Calculated properties

When Ag2SiS3 (#36) is calculated with r²SCAN, the highest infrared-active longitudinal optical mode frequency is 602 cm⁻¹.
When Sr3Fe2O4Cl2 (#139) is calculated with r²SCAN+U and HSE06, the highest infrared-active longitudinal optical mode frequency is 601 cm⁻¹.
We ran r²SCAN on InRhF6 (#148) and found that its highest infrared-active longitudinal optical mode frequency is 624 cm⁻¹.
We ran r²SCAN and r²SCAN+rVV10 on matlockite-type calcium hydride bromide and found that its highest infrared-active longitudinal optical mode frequency is 1136 cm⁻¹.
We ran r²SCAN and r²SCAN+rVV10 on CdCON2H4Cl2 (#2) and found that its highest infrared-active longitudinal optical mode frequency is 3635 cm⁻¹.
When hematite (iron(III) oxide) is calculated with PBEsol+U, the highest infrared-active longitudinal optical mode frequency is 619 cm⁻¹.
We ran r²SCAN on CaIn2P2 (#194) and found that its highest infrared-active longitudinal optical mode frequency is 328 cm⁻¹.
We ran r²SCAN and r²SCAN+rVV10 on LaAlTe2 (#6) and found that its highest infrared-active longitudinal optical mode frequency is 292 cm⁻¹.
When sillenite-type Bi12GeO20 is calculated with r²SCAN, the highest infrared-active longitudinal optical mode frequency is 687 cm⁻¹.
When SrZn2Ti2O7 (#44) is calculated with r²SCAN, the highest infrared-active longitudinal optical mode frequency is 816 cm⁻¹.
When BaLa2MnS5 (#140) is calculated with r²SCAN and HSE06, the highest infrared-active longitudinal optical mode frequency is 402 cm⁻¹.
We ran r²SCAN on Li2O2 (C2/m) and found that its highest infrared-active longitudinal optical mode frequency is 707 cm⁻¹.
When Li3AlSiO5 (Pna21) is calculated with r²SCAN, the highest infrared-active longitudinal optical mode frequency is 1096 cm⁻¹.
When Mg5(BO3)3F (Pnma) is calculated with r²SCAN, the highest infrared-active longitudinal optical mode frequency is 1423 cm⁻¹.
When Mg2ZnF6 (#58) is calculated with r²SCAN, the highest infrared-active longitudinal optical mode frequency is 582 cm⁻¹.
We ran r²SCAN on Na2Pd3O4 (#71) and found that its highest infrared-active longitudinal optical mode frequency is 607 cm⁻¹.
We ran PBEsol+U on MgRu2O6 (#136) and found that its highest infrared-active longitudinal optical mode frequency is 764 cm⁻¹.
When SrAsS3 (#14) is calculated with r²SCAN and r²SCAN+rVV10, the highest infrared-active longitudinal optical mode frequency is 460 cm⁻¹.
When BeSiP2 (#122) is calculated with r²SCAN, the highest infrared-active longitudinal optical mode frequency is 617 cm⁻¹.
When CuFeAlO4 (#4) is calculated with r²SCAN+U and HSE06, the highest infrared-active longitudinal optical mode frequency is 791 cm⁻¹.
We ran r²SCAN+U and HSE06 on AuV2O6 (#2) and found that its highest infrared-active longitudinal optical mode frequency is 952 cm⁻¹.
We ran r²SCAN on KSbClF3 (#61) and found that its highest infrared-active longitudinal optical mode frequency is 575 cm⁻¹.
When SrAl2Se4 (#66) is calculated with r²SCAN and r²SCAN+rVV10, the highest infrared-active longitudinal optical mode frequency is 415 cm⁻¹.
We ran r²SCAN on SnGeO4 (#109) and found that its highest infrared-active longitudinal optical mode frequency is 785 cm⁻¹.
We ran r²SCAN on YbMgNiH4 (P213) and found that its highest infrared-active longitudinal optical mode frequency is 1587 cm⁻¹.
When CrPSeS3 (#12) is calculated with r²SCAN+rVV10 and HSE06, the highest infrared-active longitudinal optical mode frequency is 604 cm⁻¹.
When Sc4Ti3O12 (#1) is calculated with r²SCAN, the highest infrared-active longitudinal optical mode frequency is 805 cm⁻¹.
We ran r²SCAN on Li2SrSiO4 (P3121) and found that its highest infrared-active longitudinal optical mode frequency is 977 cm⁻¹.
When PbSe3 (#11) is calculated with r²SCAN and r²SCAN+rVV10, the highest infrared-active longitudinal optical mode frequency is 351 cm⁻¹.
When monoclinic cesium tin trichloride (#14) is calculated with r²SCAN and r²SCAN+rVV10, the highest infrared-active longitudinal optical mode frequency is 287 cm⁻¹.
When brannerite-type ZnV2O6 (C2/m) is calculated with r²SCAN, the highest infrared-active longitudinal optical mode frequency is 987 cm⁻¹.
When In2F3 (#12) is calculated with r²SCAN, the highest infrared-active longitudinal optical mode frequency is 419 cm⁻¹.